silver bismuth oxide AgBi3O6 (Cmc21, orthorhombic) by r²SCAN -> E_form -0.92 eV atom⁻¹